formula	space group	theory	result
MnICl	P21/c	r²SCAN+U+rVV10	χ (monolayer) 3.28 eV; M_tot (monolayer) 5 μB per formula unit; layer thickness between outermost atomic planes 3.61 Å; bulk interlayer spacing 6.69 Å; shortest interlayer contact 3.92 Å
tin thiohypodiphosphate	R-3	r²SCAN+rVV10	χ (monolayer) 4.08 eV; layer thickness between outermost atomic planes 3.33 Å; layer strain upon isolation from the bulk 0.0 %; bulk interlayer spacing 6.40 Å; shortest interlayer contact 3.68 Å
InTe	R3m	r²SCAN+rVV10	χ (monolayer) 3.73 eV; layer thickness between outermost atomic planes 5.55 Å; layer strain upon isolation from the bulk -0.3 %; bulk interlayer spacing 8.89 Å; shortest interlayer contact 4.17 Å
UHSe2	R3m	r²SCAN+rVV10	χ (monolayer) 5.71 eV; M_tot (monolayer) 1 μB per formula unit; layer thickness between outermost atomic planes 3.53 Å; layer strain upon isolation from the bulk 0.0 %; bulk interlayer spacing 6.60 Å; shortest interlayer contact 3.77 Å
PbInS2Br	P21/m	r²SCAN+rVV10	χ (monolayer) 3.93 eV; layer thickness between outermost atomic planes 6.14 Å; bulk interlayer spacing 6.34 Å; shortest interlayer contact 3.43 Å
HfSe2	P-3m1	r²SCAN+rVV10	χ (monolayer) 4.95 eV; layer thickness between outermost atomic planes 3.12 Å; layer strain upon isolation from the bulk 0.0 %; bulk interlayer spacing 6.21 Å; shortest interlayer contact 3.77 Å
YbBiBr6	R3	r²SCAN+rVV10	χ (monolayer) 7.18 eV; layer thickness between outermost atomic planes 3.24 Å; bulk interlayer spacing 6.22 Å; shortest interlayer contact 3.84 Å
copper oxychloride	P21/m	r²SCAN+rVV10	χ (monolayer) 4.58 eV; layer thickness between outermost atomic planes 3.95 Å; bulk interlayer spacing 5.66 Å; shortest interlayer contact 2.24 Å
WTe2	P-6m2	r²SCAN+rVV10	χ (monolayer) 3.70 eV; layer thickness between outermost atomic planes 3.60 Å; layer strain upon isolation from the bulk 0.0 %; bulk interlayer spacing 7.35 Å; shortest interlayer contact 4.06 Å
AlSiSe3	P-31m	r²SCAN+rVV10	χ (monolayer) 3.48 eV; layer thickness between outermost atomic planes 3.27 Å; layer strain upon isolation from the bulk 0.0 %; bulk interlayer spacing 6.68 Å; shortest interlayer contact 3.87 Å
InIrCl6	C2	r²SCAN+rVV10	χ (monolayer) 4.01 eV; layer thickness between outermost atomic planes 2.72 Å; bulk interlayer spacing 5.74 Å; shortest interlayer contact 3.56 Å
InTaSe4	C2/m	r²SCAN+rVV10	χ (monolayer) 5.62 eV; layer thickness between outermost atomic planes 3.12 Å; bulk interlayer spacing 6.06 Å; shortest interlayer contact 3.67 Å
SnTe2S6	C2/m	r²SCAN+rVV10	χ (monolayer) 5.02 eV; layer thickness between outermost atomic planes 3.12 Å; bulk interlayer spacing 5.90 Å; shortest interlayer contact 3.57 Å
Ta2SiTe4	P21/c	r²SCAN+rVV10	χ (monolayer) 4.09 eV; layer thickness between outermost atomic planes 3.78 Å; bulk interlayer spacing 7.22 Å; shortest interlayer contact 3.93 Å
ZrGeTeSe3	Cmc21	r²SCAN+rVV10	χ (monolayer) 3.95 eV; layer thickness between outermost atomic planes 7.51 Å; bulk interlayer spacing 7.69 Å; shortest interlayer contact 3.48 Å
NaPuBr4	C2/m	r²SCAN+rVV10	χ (monolayer) 5.05 eV; layer thickness between outermost atomic planes 3.22 Å; bulk interlayer spacing 6.19 Å; shortest interlayer contact 3.87 Å
Ca2CdBr6	C2/m	r²SCAN+rVV10	χ (monolayer) 3.49 eV; layer thickness between outermost atomic planes 3.17 Å; layer strain upon isolation from the bulk 0.0 %; bulk interlayer spacing 6.30 Å; shortest interlayer contact 3.91 Å
SnSeS	Pmn21	r²SCAN+rVV10	χ (monolayer) 5.20 eV; layer thickness between outermost atomic planes 3.20 Å; layer strain upon isolation from the bulk -0.2 %; bulk interlayer spacing 6.13 Å; shortest interlayer contact 3.68 Å
YSbSe3	P21/m	r²SCAN+rVV10	χ (monolayer) 4.72 eV; layer thickness between outermost atomic planes 6.72 Å; bulk interlayer spacing 9.69 Å; shortest interlayer contact 3.83 Å
Au2SnS3	Cmc21	r²SCAN+rVV10	χ (monolayer) 4.24 eV; layer thickness between outermost atomic planes 4.18 Å; bulk interlayer spacing 5.75 Å; shortest interlayer contact 3.48 Å
TlMo2O2Cl7	Pmmn	r²SCAN+U+rVV10	χ (monolayer) 4.92 eV; layer thickness between outermost atomic planes 8.76 Å; bulk interlayer spacing 8.81 Å; shortest interlayer contact 3.07 Å
PbSnI4	C2/m	r²SCAN+rVV10	χ (monolayer) 3.68 eV; layer thickness between outermost atomic planes 3.77 Å; layer strain upon isolation from the bulk 0.0 %; bulk interlayer spacing 7.05 Å; shortest interlayer contact 4.18 Å
CaAu2SnS4	I222	r²SCAN+rVV10	χ (monolayer) 3.83 eV; layer thickness between outermost atomic planes 2.93 Å; bulk interlayer spacing 4.26 Å; shortest interlayer contact 3.24 Å
CdIn2I2Cl2	C2/m	r²SCAN+rVV10	χ (monolayer) 3.10 eV; layer thickness between outermost atomic planes 4.11 Å; bulk interlayer spacing 7.05 Å; shortest interlayer contact 3.53 Å
C2H4NaO6P	P2/c	r²SCAN+rVV10	χ (monolayer) 0.96 eV; layer thickness between outermost atomic planes 7.83 Å; layer strain upon isolation from the bulk 0.0 %; bulk interlayer spacing 7.17 Å; shortest interlayer contact 1.54 Å
CuTeSeCl	P21/c	r²SCAN+rVV10	χ (monolayer) 4.26 eV; layer thickness between outermost atomic planes 2.83 Å; bulk interlayer spacing 5.20 Å; shortest interlayer contact 3.22 Å
Bi2NiF8	C2/m	r²SCAN+U+rVV10	χ (monolayer) 4.02 eV; layer thickness between outermost atomic planes 2.79 Å; bulk interlayer spacing 4.00 Å; shortest interlayer contact 2.58 Å